| Crystal | Space group | Method | Result |
|---|---|---|---|
| C7H7N2NdO8 | P-1 | r²SCAN+rVV10 | electrons per atom (filled shells, Nd 5d) 1.1; band centre from the valence band top (filled shells, Nd 5d) -3.34 eV; electrons per atom (filled shells, C 2p) 2.3; band centre from the valence band top (filled shells, C 2p) -5.56 eV; electrons per atom (filled shells, O 2p) 4.7; band centre from the valence band top (filled shells, O 2p) -3.09 eV |
| SrCaZn4 | Imm2 | r²SCAN | electrons per atom (filled shells, Zn 3d) 10; band centre from the Fermi level (filled shells, Zn 3d) -7.29 eV |
| In7Sn4Bi | C2/m | r²SCAN | electrons per atom (filled shells, In 5s) 1.3; band centre from the Fermi level (filled shells, In 5s) -4.86 eV; electrons per atom (filled shells, In 5p) 1.8; band centre from the Fermi level (filled shells, In 5p) -3.51 eV; electrons per atom (filled shells, Sn 5s) 1.5; band centre from the Fermi level (filled shells, Sn 5s) -6.75 eV |
| FeCo4 | C2/m | r²SCAN | electrons per atom (filled shells, Fe 3d) 6.7; band centre from the Fermi level (filled shells, Fe 3d) -3.15 eV; electrons per atom (filled shells, Co 3d) 7.7; band centre from the Fermi level (filled shells, Co 3d) -3.22 eV |
| V3S | I-42m | r²SCAN | electrons per atom (filled shells, V 3d) 4.1; band centre from the Fermi level (filled shells, V 3d) -1.79 eV; electrons per atom (filled shells, S 3p) 4.4; band centre from the Fermi level (filled shells, S 3p) -6.91 eV |
| Pr2NiCoO6 | R-3 | r²SCAN+U | electrons per atom (filled shells, Pr 5d) 1.2; band centre from the valence band top (filled shells, Pr 5d) -3.27 eV; electrons per atom (filled shells, Ni 3d) 8.1; band centre from the valence band top (filled shells, Ni 3d) -3.25 eV; electrons per atom (filled shells, Co 3d) 6.9; band centre from the valence band top (filled shells, Co 3d) -3.99 eV |
| Mg3LaAs3 | Pnma, No. 62 | r²SCAN | electrons per atom (filled shells, La 5d) 1.8; electrons per atom (filled shells, La 4f) 0.2; band centre from the valence band top (filled shells, La 4f) -1.24 eV; electrons per atom (filled shells, As 4s) 1.7; band centre from the valence band top (filled shells, As 4s) -10.12 eV; electrons per atom (filled shells, As 4p) 4.6 |
| CuRuNi2 | P4/mmm, No. 123 | r²SCAN | electrons per atom (filled shells, Ni 3d) 8.8; band centre from the Fermi level (filled shells, Ni 3d) -2.04 eV; electrons per atom (filled shells, Ru 4d) 7.3; band centre from the Fermi level (filled shells, Ru 4d) -3.42 eV; electrons per atom (filled shells, Cu 3d) 9.8; band centre from the Fermi level (filled shells, Cu 3d) -2.84 eV |
| MnRb2I2Cl4 | I4/mmm, No. 139 | r²SCAN+U+rVV10 | electrons per atom (filled shells, Cl 3p) 5.5; band centre from the valence band top (filled shells, Cl 3p) -2.81 eV |
| PdGaTeO6 | C2/c | r²SCAN | electrons per atom (filled shells, Pd 4d) 8.1; band centre from the valence band top (filled shells, Pd 4d) -3.11 eV; electrons per atom (filled shells, Ga 4s) 0.5; band centre from the valence band top (filled shells, Ga 4s) -6.88 eV; electrons per atom (filled shells, Ga 4p) 0.7; band centre from the valence band top (filled shells, Ga 4p) -4.83 eV |
| double perovskite NbGdSr2O6 | - | r²SCAN | electrons per atom (filled shells, Gd 5d) 1.3; band centre from the valence band top (filled shells, Gd 5d) -2.30 eV; electrons per atom (filled shells, Gd 4f) 7.1; band centre from the valence band top (filled shells, Gd 4f) -1.76 eV; electrons per atom (filled shells, Nb 4d) 2.5; band centre from the valence band top (filled shells, Nb 4d) -3.28 eV |
| Ta2MnCoIr2Zn2 | P-4m2 | r²SCAN | electrons per atom (filled shells, Ta 5d) 4.2; band centre from the Fermi level (filled shells, Ta 5d) -3.22 eV; electrons per atom (filled shells, Mn 3d) 5.7; band centre from the Fermi level (filled shells, Mn 3d) -3.03 eV; electrons per atom (filled shells, Co 3d) 7.8; band centre from the Fermi level (filled shells, Co 3d) -2.42 eV |
| SnInAu6 | I4/mmm, No. 139 | r²SCAN | electrons per atom (filled shells, Sn 5s) 1.7; band centre from the Fermi level (filled shells, Sn 5s) -6.94 eV; electrons per atom (filled shells, Sn 5p) 2.6; band centre from the Fermi level (filled shells, Sn 5p) -4.25 eV |
| Cu5PtMg6 | Cmmm, No. 65 | r²SCAN | electrons per atom (filled shells, Pt 5d) 9.5; band centre from the Fermi level (filled shells, Pt 5d) -3.41 eV; electrons per atom (filled shells, Cu 3d) 9.9; band centre from the Fermi level (filled shells, Cu 3d) -3.13 eV |
| BaRuGe2 | P21/m | r²SCAN | electrons per atom (filled shells, Ba 5p) 5.9; band centre from the Fermi level (filled shells, Ba 5p) -13.18 eV; electrons per atom (filled shells, Ru 4d) 7.6; band centre from the Fermi level (filled shells, Ru 4d) -2.12 eV; electrons per atom (filled shells, Ge 4s) 1.5; band centre from the Fermi level (filled shells, Ge 4s) -8.41 eV |
| Ag3AsSe3 | R3c, No. 161 | r²SCAN | electrons per atom (filled shells, Ag 4d) 9.8; band centre from the valence band top (filled shells, Ag 4d) -4.06 eV; electrons per atom (filled shells, As 4s) 1.8; band centre from the valence band top (filled shells, As 4s) -11.13 eV; electrons per atom (filled shells, As 4p) 2.9; electrons per atom (filled shells, Se 4p) 4.6 |
| GeBrF | P21/m, No. 11 | r²SCAN+rVV10 | electrons per atom (filled shells, Ge 4s) 1.8; band centre from the valence band top (filled shells, Ge 4s) -5.23 eV; electrons per atom (filled shells, Ge 4p) 1.2; band centre from the valence band top (filled shells, Ge 4p) -3.19 eV; electrons per atom (filled shells, Br 4p) 5.3; band centre from the valence band top (filled shells, Br 4p) -1.79 eV |
| Tl2Cr2GeTe6 | C2/m | r²SCAN+rVV10 | electrons per atom (filled shells, Tl 6s) 1.8; band centre from the Fermi level (filled shells, Tl 6s) -5.17 eV; electrons per atom (filled shells, Tl 6p) 1.2; electrons per atom (filled shells, Cr 3d) 4.9; band centre from the Fermi level (filled shells, Cr 3d) -2.07 eV; electrons per atom (filled shells, Ge 4s) 1.7 |
| UAg2CeO2Se2 | P4mm, No. 99 | r²SCAN | electrons per atom (filled shells, U 6d) 1.5; band centre from the Fermi level (filled shells, U 6d) -5.53 eV; electrons per atom (filled shells, U 5f) 3.0; band centre from the Fermi level (filled shells, U 5f) -0.90 eV; electrons per atom (filled shells, O 2p) 4.7; band centre from the Fermi level (filled shells, O 2p) -5.65 eV |
| Au5Zn2 | C2/c | r²SCAN | electrons per atom (filled shells, Au 5d) 9.8; band centre from the Fermi level (filled shells, Au 5d) -4.67 eV; electrons per atom (filled shells, Zn 3d) 10; band centre from the Fermi level (filled shells, Zn 3d) -7.77 eV |
| ZnZrMg14 | P-6m2, No. 187 | r²SCAN | electrons per atom (filled shells, Zr 4d) 4.0; band centre from the Fermi level (filled shells, Zr 4d) -1.03 eV; electrons per atom (filled shells, Zn 3d) 10; band centre from the Fermi level (filled shells, Zn 3d) -7.38 eV |
| Co6Ti7 | R-3m, No. 166 | r²SCAN | electrons per atom (filled shells, Ti 3d) 3.0; band centre from the Fermi level (filled shells, Ti 3d) -1.81 eV; electrons per atom (filled shells, Co 3d) 7.9; band centre from the Fermi level (filled shells, Co 3d) -2.10 eV |
| TmRbS2 | R-3m, No. 166 | r²SCAN+rVV10 | electrons per atom (filled shells, Rb 4p) 6.0; band centre from the valence band top (filled shells, Rb 4p) -10.25 eV; electrons per atom (filled shells, Tm 5d) 1.8; electrons per atom (filled shells, S 3p) 4.9; band centre from the valence band top (filled shells, S 3p) -1.53 eV |
| Cr2FeBiO8 | C2/m, No. 12 | r²SCAN+U | electrons per atom (filled shells, Cr 3d) 3.9; band centre from the valence band top (filled shells, Cr 3d) -3.16 eV; electrons per atom (filled shells, O 2p) 4.9; band centre from the valence band top (filled shells, O 2p) -3.27 eV |